crystal & symmetry & system & measured & functional & electron work function [eV] \\
\hline
Pd$_{5}$CdP & P4/mmm, No. 123 & (001) slab, outermost layer PdCd, subsurface 2 Pd & - & r²SCAN & 4.46 \\
Sr$_{3}$Ir$_{4}$Sn$_{4}$ & I$\bar{4}$3m, No. 217 & (100) slab, outermost layer 2 Ir, subsurface 2 Sn & - & r²SCAN & 4.62 \\
HfNi$_{4}$P$_{2}$ & P4$_{2}$/mnm, No. 136 & (100) slab, outermost layer a half layer of Hf, subsurface Ni & - & r²SCAN & 4.19 \\
CrSi2-type WAl$_{2}$ & - & (10$\bar{1}$0) slab, outermost layer W, subsurface 2 Al & - & r²SCAN & 3.88 \\
BiInTe$_{2}$ & R$\bar{3}$m, No. 166 & (10$\bar{1}$1) slab, outermost layer In, subsurface Te & - & r²SCAN+rVV10 & 3.98 \\
Yb$_{2}$MgSi$_{2}$ & P4/mbm, No. 127 & (100) slab, outermost layer Mg, subsurface Si & - & r²SCAN & 3.81 \\
YbNi$_{2}$Ge$_{2}$ & I4/mmm, No. 139 & (001) slab, outermost layer a half layer of Yb, subsurface Ge & - & r²SCAN & 2.39 \\
Ca$_{2}$Cu$_{2}$Al$_{3}$ & C2/m, No. 12 & (010) slab, outermost layer Ca$_{2}$Cu$_{2}$Al$_{3}$, subsurface Ca$_{2}$Cu$_{2}$Al$_{3}$ & - & r²SCAN & 3.64 \\
Ti$_{4}$CN$_{3}$ & R$\bar{3}$m, No. 166 & (0001) slab, outermost layer a half layer of Ti, subsurface N and Ti & - & r²SCAN & 3.71 \\
Ba3Ag4Bi4 & Immm & (011) surface, ending in Ba over Ag and Bi & - & r²SCAN+rVV10 & 3.55 \\
NiPS & P2$_{1}$3, No. 198 & (100) slab, outermost layer PS, subsurface 2 Ni & - & r²SCAN & 5.26 \\
AuO & C2/c & (11-1) surface, ending in O over Au & - & r²SCAN & 6.62 \\
Fe$_{2}$RhPt & P4/mmm, No. 123 & (100) slab, outermost layer FeRh, subsurface FePt & - & r²SCAN & 4.56 \\
Ba3In2Al3 & P63/mmc & (10-10) surface, ending in 2 Al over Al & - & r²SCAN & 3.17 \\
Mg$_{17}$GaAl$_{11}$ & Cm, No. 8 & (11$\bar{1}$) slab, outermost layer 2 Mg, subsurface 2 Al, Mg, 2 Mg, Mg and 3 Al & - & r²SCAN & 3.78 \\
tetragonal Sr$_{2}$CoOsO$_{6}$ & - & (101) slab, outermost layer a half layer of Co, subsurface O & - & r²SCAN & 3.87 \\
VCr$_{2}$Ga & Ama2, No. 40 & (011) slab, outermost layer VCrGa, subsurface V & - & r²SCAN & 4.65 \\
Y$_{8}$SiSe$_{4}$S$_{3}$ & R$\bar{3}$m, No. 166 & (10$\bar{1}$1) slab, outermost layer 2 Y, subsurface Se$_{2}$S$_{2}$ & - & r²SCAN & 3.29 \\
hexagonal YSi$_{2}$ & - & (0001) slab, outermost layer a half layer of Si, subsurface Y & YSi2 (phase not stated): work function = 3.48 eV (thermionic emission) & r²SCAN & 4.83 \\
TaFeRu2 & Fm-3m & (111) surface, ending in Fe over Ru & - & r²SCAN & 4.32 \\
TmMnGe & P$\bar{6}$2m, No. 189 & (0001) slab, outermost layer Tm$_{3}$Ge, subsurface Mn$_{3}$Ge$_{2}$ & - & r²SCAN & 3.51 \\
ScAg$_{2}$Al & Fm$\bar{3}$m, No. 225 & (100) slab, outermost layer 2 Ag, subsurface ScAl & - & r²SCAN & 4.19 \\
Ce$_{2}$CrN$_{3}$ & Immm, No. 71 & (011) slab, outermost layer a half layer of N, subsurface Ce & - & r²SCAN & 2.39 \\
Ni$_{2}$SnP & Pnma, No. 62 & (201) slab, outermost layer Sn, subsurface Ni & - & r²SCAN & 4.71 \\